Simulation summary

monoclinic TaNbMoP3 (space group Cm), (010) slab, film 8.2 angstroms in thickness by r²SCAN+SOC -> calculated band gap 0.0 eV
monoclinic ordered InP0.75As0.125Sb0.125 (space group Pm), neutral point defect As(i), vs. pure elements, 32 atoms/cell by r²SCAN+SOC (remark: doubtful: it includes the strain energy of another functional's geometry) -> defect formation energy 3.1 eV
monoclinic Sr2Bi2O5 (space group P2_1/m) by DFT-HSE06 -> lattice constant a 7.526 Å, lattice constant b 6.167 Å, lattice constant c 7.677 Å
tetragonal TiMoC (space group I4_1md), (110) slab, film 4.5 angstroms in thickness by DFT-HSE06 -> work function 3.4 eV
orthorhombic PtTe5 (space group Cmmm), (100) slab, film 4.1 angstroms in thickness by r²SCAN+SOC (remark: doubtful) -> work function 5.0 eV
α-cristobalite SiO2 (space group P4_12_12), (001) slab, film 8.8 angstroms in thickness by SCAN (remark: doubtful: it includes the strain energy of another functional's geometry) -> surface energy 2.2 J/m2; vs experiment: SiO2 (phase not stated): mean surface energy = 0.287 J/m² (surface free energy in vacuo)
Pd8Si2S (space group C2/m) by PBEsol+DMFT -> largest lasting moment of a d shell in the paramagnet 0.025 μB, largest instantaneous moment of a d shell 0.724 μB, mass enhancement of the quasiparticles 1.030
orthorhombic Ni2AuZn (space group Pmmn) by PET-OMat-S (machine-learned potential) -> lowest optical phonon at the zone centre (negative if imaginary) 65.74 cm⁻¹
orthorhombic ordered Mg1.5Cd0.5SnO4 (space group Imm2), neutral point defect V(O) (next to 1 Cd, 1 Mg and 2 Sn), vs. pure elements, 28 atoms/cell by DFT-PBEsol -> defect formation energy 3.9 eV
rhombohedral In7As3Sb4 (space group R3m) by DFT-r2SCAN -> lattice constant a 4.505 Å, lattice constant c 77.18 Å
tetragonal RuPtNi2 (space group I-4m2) by HISS -> calculated band gap 0.0 eV
trigonal NbMo3S2Se6 (space group P3m1), neutral point defect Mo(i), vs. pure elements, 36 atoms/cell by vdW-DF-cx (remark: doubtful: it includes the strain energy of another functional's geometry) -> defect formation energy 1.6 eV
monoclinic AuAsTe4 (space group C2/m) by DFT-PBEsol -> density of states within about 0.2 eV of the Fermi level 0.480 states/eV per atom, shear modulus (Hill average) 24.44 GPa, Young's modulus (Hill average) 65.76 GPa, Poisson's ratio (Hill average) 0.345, longitudinal speed of sound in a polycrystal 3.530 km/s, transverse speed of sound in a polycrystal 1.715 km/s
Fe2PtNi (space group I-4m2), (100) surface, 3.7 Å film by DFT-HSE06 (remark: doubtful: it includes the strain energy of another functional's geometry) -> surface energy 2.0 J/m2
tetragonal Ni2B (space group I4/mcm), point defect Na(Ni), 1 out of 16 by r²SCAN+rVV10 -> density of states within about 0.4 eV of the Fermi level 0.572 states/eV per atom
trigonal La3Te2S (space group P-3m1), point defect Br(Te), 1 out of 8 by BEEF-vdW (remark: doubtful: it includes the strain energy of another functional's geometry) -> substitution energy 0.3 eV
hexagonal TaNb2WS8 (space group P-6m2), point defect Se(S) (site 3 of 4), 1 out of 32 by r²SCAN+rVV10+SOC (remark: doubtful: the cells may differ in a second way, such as a distortion that only some of them made, so their differences needn't come from the stated change) -> density of states within about 0.4 eV of the Fermi level 0.477 states/eV per atom
α-NbPt3, (100) slab, film 9.1 angstroms in thickness by DFT-HSE06 -> calculated band gap 0.0 eV
BiGaO3 (space group Pnma), (001) surface, 10.8 Å film by DFT (LDA) (remark: doubtful: it includes the strain energy of another functional's geometry) -> surface energy 1.3 J/m2
tetragonal FeRh2Ge (space group I4/mmm), (100) slab, film 5.9 angstroms in thickness by PBEsol+DMFT -> largest lasting moment of a d shell in the paramagnet 2.933 μB, largest instantaneous moment of a d shell 3.044 μB
GeSi5C2 (space group P3m1), (11-20) surface, 6.7 Å film by DFT-PBEsol -> work function 4.7 eV
SrH4N2 (space group Fddd), Rb substituting for Sr, 1 in 4 by DD-RSH-CAM -> calculated gap between filled and empty levels 0.000 eV, largest spin moment on one atom 0.207 μB
hexagonal ScSe (space group P-6m2), (11-20) slab, film 9.0 angstroms in thickness by DFT-PBEsol -> surface energy 1.0 J/m2
orthorhombic Zn6S5Se (space group C222), neutral point defect V(S) (site 1 of 3), vs. pure elements, 24 atoms/cell by DFT-r2SCAN -> defect formation energy 4.1 eV